* NbPtS2Se2 (C2/m): rVV10 atomic volume 22.1 Å3/atom